r2SCAN+rVV10 gives the band of the antisymmetric Si-Cl stretch of Cl bonded to Si (2 modes per cell) at the reacting site after the step O-H* + O-Si(SiCl3)Cl2* → (O)2Si(SiCl3)Cl* + HCl (earlier: Si2Cl6 binds at O-H and loses Cl as HCl; SiCl3 = trichlorosilyl) on InGaZnO₄ (amorphous, surface OH: 6.9 nm⁻²) (1.2 nm² supercell) (remark: such values missed their lab check in r2SCAN+rVV10; one small patch, and a learned potential made the glass; the product may have lower forms) a mean harmonic wavenumber weighted by IR intensity of 575 cm^-1 and a harmonic freq. (deuterated, H → D) of 574 cm^-1.
HSE06-D3(BJ)//r2SCAN+rVV10 predicts that the reaction CH3* + H* → CH4(g) (recombinative desorption) at facing atoms of two dimer rows (Si-CH3 and Si-H) on otherwise H-covered Si(001)-2×1 (2.36 nm² cell) (remark: its k-points omit Γ, so the gap may be too wide) has an energy of the slab's lowest unoccupied state relative to the vacuum level after reaction and removal of any gas-phase product of -3.75 eV.
HSE06 on r2SCAN+rVV10 geometries predicts that an α-In2Se3-type monolayer of In2Se2Te (Se-In-Se-In-Te from the bottom) (the polar form is the one with its fourfold metal below, in the reversed form with its fourfold metal above, on the polar form's lattice) (remark: not checked against measurements) has a calculated electronic band gap of 2.12 eV.
r2SCAN on HSE06 geometries gives Tc on the Ti site in tetragonal SrTiO₃ (charge +1, spin 1, about C1 symmetry, nucleus: O with 1 Tc at 1.89 Å, 1 Ti at 2.09 Å and 2 Sr at 2.70 to 2.72 Å, 1.89 Å from the atom with the most spin, mean of 2 alike) (remark: some of the distortion may be the host's own) an oxygen-17 quadrupole coupling constant (QCC) of 2.37 MHz and a site spin magnetisation (Voronoi-cell integration) of 0.071 electrons.
r2SCAN + Landauer transport predicts that interstitial B at the Σ9 (221)[1-10] symmetric tilt grain boundary in fluorite CoSi2 (0.79 solute atoms per nm²) (remark: this method missed its lab check on pure metals' clean boundaries; the solute hardly binds there; the solute's site lies off the boundary plane; may not be converged) has an excess specific resistance relative to the clean boundary of 0.050 fΩ m² and an area-specific resistance of 2.03 fΩ m².
r2SCAN gives Be on B's site next to interstitial H in cubic BAs [F-43m] (charge 0, Cs symmetry, local vibrational mode: the 5th highest of 5, in a phonon gap) (remark: its lab check passed, but had no case like this) a harm. freq. of 361 cm^-1 and a harmonic wavenumber with deuterium substituted for the hydrogen atom of the defect of 354 cm^-1.
detailed balance with unit sticking on optB88-vdW//rev-vdW-DF2 predicts that CH₃NC(CH₃)NCH₂ on the mixed aluminum/ruthenium-terminated RuAl (110) surface (remark: the same calculation in rev-vdW-DF2 missed its lab check on binding energies) has a log₁₀ of the desorption rate coefficient in s⁻¹ at 200 °C of -12.8, a log₁₀ of the desorption rate coefficient in s⁻¹ at 300 °C of -7.3 and a log₁₀ of the desorption rate coefficient in s⁻¹ at 400 °C of -3.4.
optB88-vdW//rev-vdW-DF2 predicts that the elementary step CF₂C(O)CHC(CF₃)O* → CF₂C(O)CC(CF₃)O* + H* on the Al/Cu-terminated η2-CuAl(001) surface, with cell axes ordered b < c < a (remark: not checked against measurements) has a Δ_rE for separately adsorbed species of 0.61 eV.
HSE06 predicts that interstitial C near the interface of amorphous Al2O3 on amorphous InGaZn4O7 (0.1 Å into the amorphous Al2O3 from interface 2, bonded to 2 O + 1 Zn at charge +3, bonded to 1 Ga + 1 O + 1 Zn at charge 0) (remark: one site in one model; the defect moves or rebonds away from this site; this method missed its lab check) has a C1̄3 Fermi contact hyperfine constant A_iso of the most spin-polarized atom, charge state +3 of 384.8 MHz.
r2SCAN+rVV10//rev-vdW-DF2 gives the hydrogenation of hfac* by N₂H₄* to hfacH* and NH₂NH* on Ir(100) (Hhfac: hexafluoroacetylacetone (enol), hfac: hexafluoroacetylacetonate) (remark: the same calculation in rev-vdW-DF2 missed its lab check) an activation energy E_a (reference: reactants adsorbed separately) of 0.36 eV.
HSE06 gives a defect pair of Cl on the C site and interstitial N in 4H-SiC [P6₃mc] (4H polytype, charge -1, spin 1/2, on the hexagonal site of C, about Cs symmetry, nucleus: Si with 3 C at 1.90 Å, 1 Cl at 1.94 Å and 3 Si at 2.51 Å, with the most spin) a site spin magnetisation (Voronoi-cell integration) of 0.278 electrons, a net s-electron spin within the atom's projector augmented-wave sphere of 0.042 electrons, a site-projected net spin of p character (PAW sphere) of 0.076 electrons and an atomic d spin population ρ_d (PAW sphere) of 0.032 electrons.
ωB97M-V/C-PCM//B3LYP-D4 gives the aqueous reaction CH3C(O)OOH + Si(OH)3(Si(GeH3)3) → CH3COOH + Si(OH)3(OSi(GeH3)3) (undissociated molecules at 1 mol/L in pure water, no explicit solvent) (remark: checked against only a few measurements) a Δ_rG(25 °C) of -515.6 kJ mol⁻¹.
LAK on r2SCAN geometries predicts that an In atom (bonded to 5 O; to 6 O without the defect; 2.69 Å from the defect) at an O vacancy holding one H (charge +1; as H on metal; the missing O was bonded to 3 In and 1 Zn; nearest metals In at 2.0 Å, In at 2.3 Å, Zn at 2.6 Å, In at 2.7 Å and In at 3.6 Å) in a-In-Zn-O (cation ratio In:Zn = 1:3) (remark: such values missed their lab check, which had only other elements; a learned potential made the glass) has a ¹¹⁵In NQCC (C_Q) of 207 MHz.
DLPNO-CCSD(T)/CBS//B3LYP-D4 plus ωB97M-V/SMD solvation predicts that aq. HO₂⁻ oxidation of Si(SiH₃)F₂-SiH₃ (Si-Si bond, Si cluster model) (microsolvated with 1 extra H2O, 1 mol·L⁻¹ etchant, oxidation in several steps) (remark: this method missed its lab check; the change with temperature is unreliable; with so few waters the barrier may be far off) has a common logarithm of the transition-state theory (TST) rate per bond per second in 1 molar etchant at 80 °C of 7.9.
PBEsol ΔSCF on r2SCAN+rVV10 geometries predicts that an F atom (bonded to Si of the surface; F-surface Si 1.62 Å) of reacted XeF2 (split into Xe (with no bond to the surface) and 2 × F (on Si)) on bare Si₀.₅Ge₀.₅(100) in the p(2×2) buckled-dimer reconstruction (adsorbed at a surface density of 0.82 × 10¹⁴ per cm²) (remark: not checked against measurements; one random arrangement of the alloy; other products may be lower) has a F 1s core-electron binding energy shift (ΔCEBE) relative to F bound to Xe in an isolated XeF₂ molecule of -1.46 eV.
HSE06-D3(BJ)//r2SCAN+rVV10 predicts that the reaction N-H* + Ti(OMe)4 → N-Ti(OMe)3* + MeOH (first ligand exchange) on β-Si3N4(0001) with 6.0 NH2 and 6.0 NH per nm² (1.50 nm² cell) has a calculated pre-reaction bandgap of the thin slab with surface states included of 4.14 eV, a highest occupied orbital energy E_HOMO of the unreacted slab (vacuum level at zero) of -4.87 eV, a slab LUMO energy relative to vacuum before the reaction step of -0.73 eV, a calculated thin-slab E_g at the TS including surface states of 3.57 eV, a calculated E_gap (thin slab, incl. surface states, after reaction, any gas product removed) of 3.75 eV and a highest occupied level of the slab relative to the vacuum level after the reaction and removal of any gaseous product of -4.91 eV.
optB86b-vdW on r2SCAN geometries predicts that dissolved Hf in Ni2Si [Pnma] (rich limits set by the pure elements or spontaneous vacancies, ignoring other compounds) (remark: the same calculation in r2SCAN missed its lab check) has an activation energy for Ni-vacancy-mediated diffusion at equilibrium under Ni-rich conditions, referenced to the most stable site of 4.16 eV and an equilibrium activation energy Q for diffusion via Ni vacancies in the Si-rich limit, measured from its lowest-energy site of 1.82 eV.
ωB97M-V//r2SCAN+rVV10 gives the reaction Sn* + 4 CH3SH(g) → Sn vacancy holding 4 H + Sn(SCH3)4(g) at a top Sn atom (originally bonded to 5 O) on bare r-SnO₂(110) (r = rutile) (surface unit cell of 1.29 nm²) (remark: r2SCAN+rVV10 missed its lab check on which materials etch; sensitive to the slab's thickness) an overall energy of reaction per atom etched of -2.18 eV.
r2SCAN+rVV10//rev-vdW-DF2 predicts that the dissociation step *COOH → *CO + *OH on the (100) facet of HfN terminated by both Hf and N (remark: the same calculation in rev-vdW-DF2 missed its lab check) has a forward barrier E_a,fwd, referenced to the adsorbed reactant of 0.41 eV.
r2SCAN+rVV10 on rescaled r2SCAN geometries gives the V_Ti–B complex in Ti₅Si₃ [P6₃/mcm] (the lowest of the inequivalent Ti sites, B next to 1 Si and 8 Ti, one Si atom moved from its own site to a site of Ti, including the vacancy's formation, B taken from B2H6 with release of H2, removed Ti referred to the pure element) (remark: not checked against measurements; a site further from the vacancy may bind it more) an E_sol (no ZPE) of 2.91 eV and a dissolution energy with r2SCAN zero-point correction of 2.54 eV.
RPBE//rev-vdW-DF2 gives MoO₂I₂(ads) → MoO₂I(ads) + I(ads) on the Mo(111) surface (remark: this method puts whole depositions too far uphill; a bond is so stretched that an adsorbate may be little more than its pieces; a pose with a barely broken bond is lower) a Δ_rE for separately adsorbed species of -0.24 eV.
r2SCAN + Landauer transport predicts that Mo solute at the Σ9 (114)[11̄0] STGB in fcc Rh (Rh-site substitution, solute areal density 0.82 nm⁻²) (remark: this method missed its lab check on pure metals' clean boundaries; may not be converged) has an excess specific resistance relative to the clean boundary of 0.019 fΩ m², an area-specific resistance of 0.428 fΩ m², an average reflection probability R of 50.4 % and a Landauer G/A of 1.177 ×10¹⁵ S/m².
HSE06 on r2SCAN geometries gives cleavage through a sheet of interstitial H in the (111) plane of C [Fd-3m] (36.48 H per nm² or 2 per primitive cell of the plane, neutral cell, cut between atomic planes 1.54 Å apart) (remark: not checked against measurements; the guests by themselves already part the crystal) a change in relaxed cleavage energy per hydrogen atom (energy of segregation from the crystal to the cleaved surface, negative means embrittlement) of -1.82 eV, a relative change in relaxed work of separation with respect to the pure crystal of -100.2 % and a Griffith work of fracture after relaxation (both fracture surfaces together) of -0.016 J m-2.
RPBE at r2SCAN's lattice gives a defect pair of interstitial H and interstitial H in ZnTe [F4̄3m] (charge 0, nearly D2d symmetry, local vibrational mode: the 3rd highest of 4, mainly a rattling of the whole H2 molecule) a harmonic wavenumber for a supercell of 64 lattice sites with single-k-point sampling of 518 cm^-1.